Computed values

Cu(111) (clean surface), reaction [C6H13S]* + HfCl4 → Cl* + [C6H13S]HfCl3 at a full inhibitor layer of hexanethiol (bound by HexSH → C6H13S* + ½ H2; 6.1 per nm²), less one molecule per cell,, in-plane cell area 1.48 nm² by optB88-vdW//r2SCAN+rVV10 (remark: not checked against measurements; from a constrained structure, not a true saddle; the products lie above the transition state; the top may be a constrained point on the way into the layer) → ETS relative to the separated reactants 0.57 eV
YAgSi (P-62m), after r2SCAN structural relaxation by DFT (r2SCAN) → Sharvin conductance per unit area through the (0001) plane 0.101 ×10¹⁵ S/m², Sharvin conductance per unit area through the (10-10) plane 0.0563 ×10¹⁵ S/m², Sharvin conductance per unit area through the (11-20) plane 0.0554 ×10¹⁵ S/m², Sharvin conductance per unit area through the (10-11) plane 0.0921 ×10¹⁵ S/m²
pristine wurtzite ZnO(10-10), C atom (in C2H6N; bonded to 3 H and N; one of 2 alike) of the adsorbed product of the step SiMe3(NMe2) → SiMe3* + NMe2*, coverage = 0.75/nm2 by r2SCAN+rVV10 (remark: the product may have lower forms) → smallest bond length d(C–H) 1.09 Å, longest C-H bond distance 1.10 Å, internuclear distance of the carbon-nitrogen bond 1.47 Å, Δz above the uppermost heavy atom of the adsorbate-free surface 2.3 Å
trisilylamine adsorbed on bare CoSi2(111), ending in a Si-Co-Si trilayer, molecular adsorbate, areal density 0.91 nm⁻² by r2SCAN+rVV10 (remark: at best metastable, as a reacted form is lower in r2SCAN+rVV10) → shortest N_ads–Si_surf bond distance 2.04 Å, largest Si-N bond length change upon adsorption 0.084 Å, largest Si-H bond length change upon adsorption -0.012 Å
dimerized Si0.5Ge0.5(100)-2×1 with one H adsorbed at each end of every dimer, reaction Si-H* + ZrCl4 → Si-ZrCl3* + HCl (ligand exchange on a hydrogen-ended surface), in-plane supercell area 1.22 nm² by transition-state theory on ωB97M-V//r2SCAN+rVV10 with a CCSD(T) cluster correction (remark: not checked against measurements; one random arrangement of the alloy; the products lie above the transition state) → log10 k_ads→TS (k in s⁻¹) at 300 °C -1.8, log10 k_ads→TS (k in s⁻¹) at 400 °C 0.5
non-crystalline In–Ga–Zn oxide with [In]:[Ga]:[Zn] = 2:1:1, 10 O atoms (those within 4 Å of the defect) at an O vacancy (charge +2; the missing O was bonded to 3 In and 1 Zn; nearest metals In at 2.1 Å, In at 2.4 Å, Zn at 2.5 Å, In at 2.8 Å and Zn at 3.1 Å) by DFT (r2SCAN) (remark: not checked against measurements; a learned potential made the glass; includes a lasting rearrangement of the glass; without the cell's charged background, about 0.2 eV higher per unit of positive charge) → mean initial-state ΔEB(O 1s) relative to the same atoms with no defect -0.04 eV
*Ta(CH3O)2 → *Ta(CH3O) + *CH3O on the Si-terminated (10-12) facet of TaSi2 by rev-vdW-DF2 (remark: this method puts whole depositions too far uphill) → reaction energy with each species adsorbed separately -0.15 eV
antipolar orthorhombic (Pbca) Hf0.5Zr0.5O2 with La on 6.25% of the cation sites, Ga on 6.25% of the cation sites and compensating vacancies on 3.12% of the O sites, stress-free, one quasi-random Hf14Zr14La2Ga2O62 cell by HSE06 on r2SCAN+rVV10 geometries (remark: not checked against measurements) → offset of the highest occupied level from that of the polar Pca2_1 phase, aligned at the anions 0.05 eV, anion-aligned conduction band edge, with the polar Pca21 phase's conduction band edge as zero 0.37 eV
polar orthorhombic (Pca21) HfO2 with Zr on 75% of the cation sites, with the dopants filling adjacent cation planes in turn, normal to the polar phase's a axis, stress-free, Zr24Hf8O64 cell, uniform polarization reversal with the polar and spacer layers swapping roles by DFT (PBEsol) (remark: the same calculation in r2SCAN+rVV10 missed its lab check; another path to the same state is lower; real films switch at far lower fields) → intrinsic coercive field for forward switching, from the steepest slope of the energy path 16.9 MV/cm, intrinsic coercive field for backward switching, from the steepest slope of the energy path 16.8 MV/cm
gas-phase reaction Zr(NMe2)3(OtBu) → Zr(NMe2)3(OH) + Me2C=CH2 by transition-state theory on ωB97M-V//PBE0-D3(BJ) (remark: not checked against measurements) → log10 of the first-order rate coefficient at the high-pressure limit, in s⁻¹, at 200 °C -15.1, log10 of the first-order rate coefficient at the high-pressure limit, in s⁻¹, at 300 °C -10.0, log10 of the first-order rate coefficient at the high-pressure limit, in s⁻¹, at 400 °C -6.4
MgO (Fm-3m), vacancy of Mg, charge +1, spin 3/2, about C2v symmetry, nucleus: Mg with 6 O at 2.01 to 2.23 Å, 2.23 Å from the atom with the most spin, mean of 3 alike by r2SCAN on HSE06 geometries (remark: HSE06, which gave the structure, may spread the hole too far) → ²⁵Mg nuclear quadrupole coupling constant 4.05 MHz, spin density integrated over the atom's Voronoi cell 0.005 electrons
single Au atom on free-standing monolayer 1H-MoSe2 with a single Mo vacancy by r2SCAN+rVV10 (remark: not checked against measurements; leaving the opening costs more) → trans-sheet penetration energy barrier measured from the as-landed position 0.01 eV
In-substituted m-phase HfO2 (P21/c) with an In cation fraction of 6.25% and a compensating O-vacancy fraction of 1.56%, epitaxially strained to the (001) plane of the polar phase at -2% biaxial strain, in its own lowest-energy orientation, single Hf30In2O63 SQS by DFT (r2SCAN) (remark: not checked against measurements) → short lattice constant of the pseudocubic cell 4.939 Å, intermediate axis length of the pseudocubic unit cell 5.143 Å, largest pseudocubic lattice parameter 5.376 Å
gas-phase dissociative ionization e⁻ + MoCp2(OH)2 → MoCp(OH)2⁺ + Cp + 2 e⁻ by ωB97M-V//ωB97X-D3(BJ) (remark: not checked against measurements; a ground state's spin is unsure) → minimum energy thermochemically required for the reaction at 0 K 8.55 eV
polar orthorhombic (space group No. 29) ZrO2 co-substituted with Al (12.5% of cation sites) and Ti (6.25% of cation sites) plus compensating O-site vacancies (3.12% of O sites), unstressed, a single quasi-random Zr26Al4Ti2O62 supercell, uniform P reversal in which polar and spacer layers trade places by DFT (LDA) (remark: not checked against measurements) → ferroelectric switching energy barrier 13.1 meV per formula unit, E_reversed − E_initial (dopants fixed in place) -2.6 meV per formula unit, ½ΔP on switching, c-axis component 42.3 μC/cm2
dried amorphous SiO2 slab with a free OH coverage of 1.4 per nm² and strained Si exposed at the surface, band of the O-H stretch of OH bonded to Si (one mode per cell) at the reacting site before the step O-H* + HfCl4 → O-HfCl3* + HCl, 1.5 nm² per periodic cell by DFT (PBEsol) (remark: not checked against measurements; one small patch, and a learned potential made the glass) → integrated IR absorption intensity per cell, polarised along the surface normal 6.5 km/mol
non-crystalline HfO2 with 6.7 surface OH groups per square nanometer, reaction O-H* + HfCpCl3 → O-HfCl3* + CpH (HfCpCl3 = trichloro(cyclopentadienyl)hafnium) at a full inhibitor layer of bis(dimethylamino)dimethylsilane (bound by SiMe2(NMe2)2 + H* → SiC4H12N* + C2H7N; 1.7 per nm²), less one molecule per cell,, 1.19 nm² periodic slab, gas held at 10 Pa by transition-state theory on r2SCAN+rVV10 (remark: not checked against measurements; a higher saddle may lie on the way; an unconfirmed saddle; includes a rearrangement of the surface; one patch of a glass that a learned potential made; other bonds change too; with estimated vibrations) → log10(k_rev/s⁻¹) at 250 °C 5.4
the gas-phase reaction MoCp(allyl)(CO)2 → MoCp(allyl)(CO) + CO by PBE0-D3(BJ) → Mo-L bond length in the reactant (L = leaving ligand, bound through C) 1.938 Å, total Wiberg-Mayer bond index to the leaving ligand 1.12, relaxed force constant of the bond that breaks 322 N/m, atoms-in-molecules (AIM) charge on the leaving ligand in the reactant -0.34 e, vertical bond dissociation energy, electronic energy only 276 kJ/mol
gaseous MoCpCl(CO)2, name: dicarbonylchloro(cyclopentadienyl)molybdenum by ωB97X-D3(BJ) (remark: a ground state's spin is unsure) → stockholder (Hirshfeld) charge on Mo 0.41 e, total Hirshfeld charge of the cyclopentadienyl group 0.05 e, stockholder (Hirshfeld) charge on Cl -0.29 e, Hirshfeld partial charge on each coordinated CO -0.09 e
BaPdSb2 (Cmcm), DFT-r2SCAN optimised structure, a0 < c0 < b0 by LAK + Boltzmann transport with a constant relaxation time (remark: the same calculation in r2SCAN missed its lab check on Hall coefficients for a constant mean free path; without dispersion, so weakly bound layers or chains may lie too far apart; so anisotropic that a polycrystal's value can lie far from the mean) → ordinary low-field Hall coefficient RH for B ∥ a at 295 K (negative for electrons) -6.74 ×10⁻¹⁰ m³/C, ordinary low-field Hall coefficient RH for B ∥ b at 295 K (negative for electrons) 2.67 ×10⁻¹⁰ m³/C, ordinary part of the weak-field Hall coefficient at 295 K for H//c (RH < 0 if electron-like) 10.7 ×10⁻¹⁰ m³/C, direction-averaged ordinary low-field Hall coefficient RH at 295 K (negative for electrons) 2.21 ×10⁻¹⁰ m³/C
bare Mo(110), one impact of a neutral 25 eV Cl atom, incident along the normal, on a line that passes 0.87 Å from Mo at the top and 0.84 Å from Mo 2.1 Å below the top, slab at 0 K, depths below the host's highest atom, negative above it by r2SCAN molecular dynamics (remark: one trajectory, not a mean) → potential energy gained by the system at time 32.2 fs 4.57 eV, potential energy gained by the system at time 42.2 fs 5.21 eV, potential energy gained by the system at time 51 fs 3.61 eV, potential energy gained by the system at time 59.6 fs 4.80 eV, potential energy gained by the system at time 68.5 fs 7.67 eV, potential energy gained by the system at time 113.3 fs 13.45 eV
body-centered cubic Sr by PBEsol + Boltzmann transport with electron-phonon scattering → resistivity due to electron-phonon scattering at 295 K 20.2 μΩ-cm, carrier mean free path of the electrons at 295 K, as the ρλ product over the electron-phonon resistivity 15.0 nm
θ-Al2O3, O vacancy (V(O)), charge -1, spin 1/2, on the O site with 3 Al at a mean 1.79 Å, about Cs symmetry, nucleus: Al with 3 O at 1.81 to 1.88 Å and 1 Al at 2.46 Å, 3.04 Å from the atom with the most spin, mean of 2 alike by hybrid DFT (HSE06) (remark: the isotropic part lacks core polarization) → isotropic hyperfine parameter a for ²⁷Al 164 MHz, axial hyperfine coupling constant b of ²⁷Al with A∥ = a + 2b 23.3 MHz
T1-Mo5Si3, orientation-averaged, single crystal, diffuse surface scattering (p = 0) by RPBE + a Boltzmann size-effect model (remark: not checked against measurements; its bulk resistivity comes from a calculation that missed its lab check) → 295 K resistivity of a square nanowire, 5 nm × 5 nm cross-section 79.8 μΩ-cm, 295 K resistivity of a square nanowire, 10 nm × 10 nm cross-section 63.3 μΩ-cm, 295 K resistivity of a square nanowire, 20 nm × 20 nm cross-section 55.4 μΩ-cm, 295 K resistivity of a square nanowire, 50 nm × 50 nm cross-section 51.0 μΩ-cm